CoNiPtSi6 (Imm2, orthorhombic) by PBE (remark: doubtful: it includes the strain energy of another functional's geometry) → CoNi2Si6–CoPt2Si6 mixing energy (Immm endmembers as reference) 11.45 meV/atom